Calculated properties

| formula | symmetry | theory | avg. distance from Ga to its 4 NNs [Å] | avg. distance from Al to its 4 NNs [Å] |
|---|---|---|---|---|
| Al5Ga3Te3Se3S2 | Pm | r2SCAN+D3(BJ) | 2.535 | 2.480 |